Simulation summary

crystal	case	method	remark	thermodynamic threshold energy at 0 K [eV]
gas-phase electron-impact dissociative ionization BF3(OH2) + e⁻ → H2O⁺ + BF3 + 2e⁻	-	r2SCAN-D4//ωB97X-D3(BJ)	not checked against measurements	12.71
the gas-phase dissociative ionization e⁻ + Si(GeH3)(OMe)3 → Si(GeH3)(OMe)2 + OCH3⁺ (rearranged) + 2 e⁻	-	B2GP-PLYP-D3(BJ)//ωB97X-D3(BJ)	not checked against measurements	12.22
gas-phase ion-pair formation e⁻ + Ge(O)Me2 → GeMe2⁺ + O⁻ + e⁻	-	B2GP-PLYP-D3(BJ)//ωB97X-D3(BJ)	not checked against measurements	11.27
gas-phase dissociative ionization e⁻ + IrMeF → IrF⁺ + CH3 + 2 e⁻	-	r2SCAN-D4//ωB97X-D3(BJ)	not checked against measurements; a ground state's spin is unsure	12.27
gas-phase reaction e + SnOCl2 → SnCl2 + O⁺ + 2e	-	r2SCAN-D4//ωB97X-D3(BJ)	not checked against measurements	16.13
the gas-phase ion-pair formation e⁻ + AlCl(NMe2)2 → Al(NMe2)2⁺ + Cl⁻ + e⁻	-	B2GP-PLYP-D3(BJ)//ωB97X-D3(BJ)	not checked against measurements	7.91
gas-phase dissociative ionization e⁻ + Sb(vinyl)2 → Sb(vinyl) + C2H3⁺ + 2 e⁻	-	CCSD(T)//ωB97X-D3(BJ)	not checked against measurements	11.28
polar dissociation of an isolated Ru(CO)2(PH3) molecule to Ru(CO)(PH3)⁻ and CO⁺ by electron impact	-	ωB97M-V//ωB97X-D3(BJ)	not checked against measurements	15.05
GeCl⁺ formation from gas-phase GeClBr (e⁻ + GeClBr → GeCl⁺ + Br + 2e⁻)	-	PBE0-D3(BJ)//ωB97X-D3(BJ)	not checked against measurements	10.92
gas-phase dissociative ionization e⁻ + IMe → C5H7N2⁺ (SMILES [CH2]n1[c-][n+](C)cc1) + H + 2 e⁻	parent molecule: 1,3-dimethylimidazol-2-ylidene	B2GP-PLYP-D3(BJ)//ωB97X-D3(BJ)	this method's mean absolute error is over its lab check's limit	10.71
the gas-phase dissociative ionization e⁻ + Ir(NMe2) → Ir⁺ + NMe2 + 2 e⁻	-	r2SCAN-D4//ωB97X-D3(BJ)	not checked against measurements; a ground state's spin is unsure	11.78
gas-phase DEA pathway of CoF(CO)3 with CoF(CO)2⁻ as the ionic fragment and CO as the neutral fragment	-	r2SCAN-D4//ωB97X-D3(BJ)	not checked against measurements; a ground state's spin is unsure	-0.89